First-principles data

We ran r2SCAN+rVV10 on a slab of Pca2_1 Hf₀.₅Zr₀.₅O₂(111) in contact on both sides with the (111) surface of short-circuited iridium electrodes (6 cation planes thick, ordered alloy, fcc Ir strained to fit the film, abrupt single-domain model, polarization counted from cubic fluorite, with 1/2 O added for each outermost cation at its top interface) (remark: not checked against measurements) and found that its difference in average electron barrier height of the two interfaces (polarization up minus down) is -0.19 eV, its energy per unit area for upward polarization relative to downward is -0.62 J/m2 and its top-electrode bias that makes the up and down polarization states degenerate, to first order is 0.99 V. We ran LDA on r2SCAN+rVV10 geometries on a shorted capacitor of wurtzite Al0.67Sc0.33N (0001) between Ti-ended TiN(111) electrodes (8 cation planes thick, ordered alloy with zigzag chains of the rarer cation, rock-salt TiN strained to fit the film, abrupt single-domain model, with Pt in place of the metal of the electrode's first plane at its top interface) (remark: not checked against measurements; the electrode is strained by up to 5.6%; an electrode reconstructed) and found that its difference in average electron barrier height of the two interfaces (polarization up minus down) is -0.16 eV and its energy per unit area for upward polarization relative to downward is -1.88 J/m2. When a shorted capacitor of wurtzite AlN (0001) between Pt(111) electrodes (8 cation planes thick, fcc Pt strained to fit the film, abrupt single-domain model, with 1 N added for each outermost cation at its top interface) is calculated with PBEsol on r2SCAN+rVV10 geometries (remark: not checked against measurements; an electrode reconstructed), the difference in average electron barrier height of the two interfaces (polarization up minus down) is -0.85 eV and the energy per unit area for upward polarization relative to downward is -0.66 J/m2. When FE PbZr₀.₅Ti₀.₅O₃ (tetragonal, P4mm, (001) orientation) between the Ir-terminated faces of two IrAl(001) electrodes shorted together (16 cation planes thick, ending in (Zr,Ti)O2 below and PbO above, ordered alloy, CsCl-type IrAl strained to fit the film, abrupt single-domain model) is calculated with TASK on r2SCAN+rVV10 geometries (remark: not checked against measurements; the electrode is strained by up to 5.7%; sensitive to the k-mesh; carriers spilled into the film in r2SCAN+rVV10, so barriers and fields reflect a pinned band edge, not the interface), the difference in average electron barrier height of the two interfaces (polarization up minus down) is 0.85 eV. We ran TASK on r2SCAN+rVV10 geometries on a polar Pca2_1 HfO₂(001) slab between the Ti faces of two TiN(111) electrodes shorted together (8 cation planes thick, rock-salt TiN strained to fit the film, abrupt single-domain model, polarization counted from cubic fluorite, with 1/2 O added for each outermost cation at its top interface) (remark: not checked against measurements) and found that its difference in average electron barrier height of the two interfaces (polarization up minus down) is -0.23 eV. When a shorted capacitor of polar (Pca21) Hf0.5Zr0.5O2 (001) between Ti-ended TiN(111) electrodes (8 cation planes thick, ordered alloy, rock-salt TiN strained to fit the film, abrupt single-domain model, polarization counted from cubic fluorite, with Al in place of the metal of the electrode's first plane at its top interface) is calculated with TASK on r2SCAN+rVV10 geometries (remark: not checked against measurements; electrons in the film probably pin an interface's barrier), the difference in average electron barrier height of the two interfaces (polarization up minus down) is 0.01 eV.